Simulation summary

Compound; Case; Theory; Remark; Segregation energy at the most stable site, relative to the most stable site in bulk Ru (negative = bound) [eV]
Ag at the Σ7 (21-30)[0001] symmetric tilt grain boundary in hcp Ru; 1.64 solute atoms per nm²; DFT (PBEsol); the same calculation in r2SCAN missed its lab check; -1.45